Simulation summary

SevenNet-0 (machine-learned potential) run on Sb2FeAlO6 (space group C2/m) finished: bulk modulus = 130 GPa
MACE-MPA-0 (machine-learned potential) run on CoCuAl2 (space group R3m), ε_biax = +3% in the (10-10) plane finished: volume = 13.7 Å³ per atom
r²SCAN run on Ba3Ti2SnO9 (space group Cmmm) finished: calculated smallest direct gap = 2.698 eV
HSE06@PBE run on LuInGa2O6 (space group R3), ε_biax = +1.6% in the (0001) plane finished: calculated smallest direct gap = 4.162 eV
TPSS run on TiNbAl2 (space group Pmmm) finished: formation energy = -0.38 eV per atom
MS2 run on otavite (CdCO3) (space group R-3c), +4.5% biaxial strain in the (0001) plane finished: mean electron effective mass = 0.50 electron masses
AM05 run on Ga2Sb2S3Te2Se, sheet finished: hole mass (harmonic mean over directions) = 0.261 m_e
r²SCAN run on Hf2ZrSiO8 (space group I-4m2), in the Hf2TiSiO8 lattice finished: mean distance to the nearest neighbour = 1.811 Å, mean distance from the Zr site to its 4 nearest neighbours = 1.896 Å
PBE run on vacancy-ordered double perovskite Cs2TeCl6 (space group Fm-3m), -0.8% strain applied along the [110] axis (remark: doubtful) finished: hole mass (harmonic mean over directions) = 2.635 m_e
SCAN run on RbCd2AsSe (space group I-4m2) (remark: doubtful: it includes the strain energy of another functional's geometry) finished: formation energy = -0.52 eV per atom
PET-OMat-S (machine-learned potential) run on ScGaBN3 (space group P-3m1) finished: lowest optical phonon at the zone centre (negative if imaginary) = -344.3 cm⁻¹
PBEsol run on AlIn5NAs5 (space group Pm) finished: formation energy = -0.10 eV per atom